When the band of the antisymmetric N-C stretch of CH3 bonded to N (3 modes per cell) at the reacting site after the step Zn-O-H* + Hf(NMe2)4 → Zn-O-Hf(NMe2)3* + HNMe2 (earlier: ZnMe2 binds at O-H and loses Me as CH4, then H2O replaces the grafted group's Me with OH, releasing CH4) on Q³ α-cristobalite SiO2(101) surface (4.9 SiOH nm⁻²) (cell area 1.6 nm²) is calculated with r²SCAN+rVV10 (remark: such values missed their lab check in r2SCAN+rVV10; the product may have lower forms), the harmonic wavenumber (intensity-weighted mean) is 1168 cm-1.